DFT results

BAs (F-43m) with 3.12% of the B atoms replaced by Zn (1.1×10²¹ cm⁻³), periodic neutral impurities, r2SCAN lattice of the undoped host, spin-orbit coupling neglected by HSE06 on r2SCAN geometries (remark: this method missed its lab check) → hole conductivity effective mass 0.365 m0, unscreened Drude plasma energy 2.08 eV
MoS₂ (2H polytype, P63/mmc) containing 5.8×10²⁰ V atoms per cm³ on 3.12% of its Mo lattice sites, layered bulk crystal, periodic neutral dopants, pristine r2SCAN+rVV10 cell, no SOC by HSE06 on r2SCAN+rVV10 geometries (remark: this method missed its lab check) → hole conductivity effective mass 0.772 m0, unscreened Drude plasma energy 1.01 eV
Al-site-doped AlP (F-43m) with 7.6×10²⁰ Mg atoms per cm³ (3.12% of that sublattice), periodic neutral impurities, r2SCAN lattice of the undoped host, spin-orbit coupling neglected by HSE06 on r2SCAN geometries (remark: this method missed its lab check) → hole conductivity effective mass 0.652 m0, unscreened Drude plasma energy 1.27 eV
Si-site-doped SiGe (F-43m) with 3.7×10²⁰ Be atoms per cm³ (1.56% of that sublattice), chemically ordered alloy, periodic neutral impurities, r2SCAN lattice of the undoped host, spin-orbit coupling neglected by TASK on r2SCAN geometries (remark: the same calculation in HSE06 missed its lab check) → hole conductivity effective mass 0.306 m0, unscreened Drude plasma energy 1.82 eV
Cd-substituted InAlP₂ (P-4m2, 12.5% of the In sublattice, dopant concentration 1.4×10²¹ cm⁻³), chemically ordered alloy, periodic neutral impurities, r2SCAN lattice of the undoped host, spin-orbit coupling neglected by LAK on r2SCAN geometries (remark: the same calculation in HSE06 missed its lab check) → hole conductivity effective mass 0.782 m0, unscreened Drude plasma energy 1.55 eV